Computed values

DD-r2SCAN + one-dimensional multiphonon theory with HSE06 coupling predicts that Ga on Si's site next to interstitial H in alpha-quartz SiO2 (P3221) (net spin 0 μB at charge 0 and 1 μB at charge -1) (remark: it has rearranged away from the named sites; one charge is never the lowest (negative U); one vibration describes it poorly; from an extrapolated curve; such values missed their lab check badly, and real capture can be far faster) has an electron trapping cross-section at 300 K, direct multiphonon mechanism, trap charge 0 before capture of 1.2e-22 cm².
DD-r2SCAN gives an antimony dopant on a nitrogen site in beta-N4Si3 (energetically preferred configuration in each charge state) (remark: not checked against measurements) a defect relaxation volume in charge state +2 at EF = E_VBM of 20.1 Å^3, a relaxation volume of the defect with charge +2, electron chemical potential at the CBM of 24.6 Å^3, a dE_f/dε_∥ ((001) biaxial strain, tension positive, charge state +2, EF = E_VBM) of -882 meV/% and a first derivative of the defect formation energy with respect to tensile strain, [100] uniaxial stress, q = +2, Fermi level pinned at the top of the valence band of -254 meV/%.
RPBE gives the (213) twin grain boundary of β-Sn (remark: not checked against measurements; a lower structure may exist; may depend on the cell's size) a work of separation of 0.39 J/m2.
a collision-limit estimate on ωB97M-V//PBE0-D3(BJ) gives the gas-phase reaction Ta(NEt)Et3 → Ta(NEt)Et2 + Et (remark: not checked against measurements) an upper bound on log10(k∞/s⁻¹) at 200 °C of -14.9, an upper bound on log10(k∞/s⁻¹) at 300 °C of -8.9 and an upper bound on log10(k∞/s⁻¹) at 400 °C of -4.7.